First-principles data

Formula; Symmetry; System; Functional; Result
zinc-blende GaP; F-43m; Sb substituting for P, 1 in 27; DFT-r2SCAN; "a-axis lattice constant 5.477 Å; mean distance between the dopant and its 4 nearest neighbours 2.544 Å; relative change in volume per atom 1.387 %"
orthorhombic ZnSiO₃; Imm2, #44; -; DFT-PBEsol; "a-axis lattice constant 2.759 Å; b 10.86 Å; lattice parameter c 5.881 Å"
orthorhombic GeSiO₄; Cmmm, #65; (010) surface plane, t_film = 6.1 Å; PBE0@PBE; E_vac − E_CBM 4.58 eV
trigonal PtBi₂; P31m, #157; v_{Bi}[0] center (site 3 of 3), 27-site supercell; DFT-r2SCAN; density of electronic states g(E) within roughly 0.4 eV on either side of the Fermi level 0.418 states/eV per atom
orthorhombic MgCO₃; Pnma, #62; -; DFT (LDA); theoretical band gap 4.30 eV
monoclinic SnGe₃F₈; C2, #5; -; PET-MAD-S 1.6 (machine-learned potential); "S-wave velocity of the polycrystalline material 1.283 km s⁻¹; Debye temperature from elastic wave velocities 167.0 K"
trigonal PtS₂; P3̄m1, #164; two-dimensional (2D) nanosheet, 1 ML; DFT-PBE; ionization potential 6.35 eV
Sn₂SiGeSe₆S₂; -; two-dimensional (2D) nanosheet; DFT-PBE; theoretical band gap 0.39 eV
hexagonal MgY; P6̄m2, #187; v_{Y}[0] center (next to 3 Mg and 9 Y), 24-site supercell; DFT-PBEsol; density of electronic states g(E) within roughly 0.4 eV on either side of the Fermi level 0.986 states/eV per atom
trigonal Sn₃N₄; P31c, #159; v_{Sn}[0] center (site 2 of 2), 28-site supercell; DFT-r2SCAN; theoretical occupied-unoccupied gap 0.000 eV
rhombohedral GeC; R3̄m, #166; (112̄0) surface plane, t_film = 16.3 Å; DFT-PBE; "average distance from each atom to its closest neighbor 1.757 Å; slab thickness d between the centres of the outermost atoms 15.06 Å; minimum distance between any two atoms 1.328 Å"
hexagonal WTiSi₂; P6̄m2, #187; Mn_{W} center, substitution level 1/9; DFT-PBE; ΔE_sub -0.39 eV
trigonal NbW₃S₂Se₆; P3m1, #156; -; r2SCAN+D3(BJ); density of electronic states g(E) within roughly 0.4 eV on either side of the Fermi level 0.217 states/eV per atom
rhombohedral ZnSiN₂; R3m, #160; (112̄0) surface plane, t_film = 7.7 Å; DFT-PBE; ionization potential 5.52 eV
BiSb₃Te₆; -; v_{Te}[0] center (site 6 of 6) in a sheet, 20-atom host supercell, chemical potentials taken from the elemental phases; PET-OMat-S (machine-learned potential); defect formation enthalpy ΔHf 1.34 eV
defect chalcopyrite HgGa₂Se₄; -; S_{Se} center, substitution level 1/20; PET-OMat-S (machine-learned potential); ΔE_sub -0.05 eV
rhombohedral Sb₂S₃; R3̄m, #166; two-dimensional (2D) nanosheet, N = 3 layers; PBE+D3; E_vac − E_CBM 4.95 eV
Mg3Zn2HgO6; C2; (100) surface, 4.9 Å film; DFT-PBEsol; "average distance from each atom to its closest neighbor 1.908 Å; slab thickness d between the centres of the outermost atoms 3.724 Å; minimum distance between any two atoms 1.840 Å"
Hf₃ZrS₈; -; two-dimensional (2D) nanosheet; DFT-r2SCAN; E_vac − E_CBM 5.14 eV
orthorhombic PdSi; Pmmn, #59; (001) surface plane, t_film = 15.0 Å; DFT-PBEsol; density of electronic states g(E) within roughly 0.2 eV on either side of the Fermi level 0.176 states/eV per atom
TaMo₃Se₈; -; v_{Se}[0] center (site 2 of 4) in a sheet, 36-site supercell; DFT-r2SCAN; E_vac − EF 5.50 eV
monoclinic WTeSe; Pm, #6; -; r2SCAN+rVV10; density of electronic states g(E) within roughly 0.4 eV on either side of the Fermi level 0.218 states/eV per atom
cubic LiPd₂Sb; Fm3̄m, #225; Li_{Pd}[0] center, 32-site supercell; DFT-PBEsol; density of electronic states g(E) within roughly 0.4 eV on either side of the Fermi level 0.428 states/eV per atom
B11 TiAg; P4/nmm, #129; (100) surface plane, t_film = 5.7 Å; DFT-PBEsol; density of electronic states g(E) within roughly 0.2 eV on either side of the Fermi level 1.103 states/eV per atom
WSe2; -; neutral Se vacancy in a sheet, 36-atom cell; HSE03; "theoretical largest eigenvalue gap in the neighborhood of the Fermi level 1.596 eV; theoretical occupied-unoccupied gap 1.596 eV"
monoclinic W₂MoS₄Se₂; Cm, #8; two-dimensional (2D) nanosheet, 1 ML; PET-MAD-S 1.6+D3(BJ) (machine-learned potential); formation energy per atom -0.82 eV per atom
NiAl2; P-3m1; Ge substituting for Al, 1 in 18; DFT-PBEsol; density of electronic states g(E) within roughly 0.4 eV on either side of the Fermi level 0.431 states/eV per atom
TlAlF4; P4/mmm; O substituting for F (1-fold site), 6.25% O; DFT-PBEsol; "total spin magnetic moment of the cell 1 μB; largest on-site spin moment 0.558 μB"
rhombohedral graphite (C); R3̄m, #166; two-dimensional (2D) nanosheet, N = 3 layers; DFT (LDA); cleavage energy 0.17 J m-2
rhombohedral TlBiSe₂; R3̄m, #166; -; MACE-MPA-0 (machine-learned potential); formation energy per atom -0.47 eV per atom
Pt3Te5Se; R3; -; DFT (LDA); theoretical band gap 0.00 eV
orthorhombic LiB₂C₄; Amm2, #38; (010) surface plane, t_film = 3.9 Å; RPBE; density of electronic states g(E) within roughly 0.2 eV on either side of the Fermi level 0.490 states/eV per atom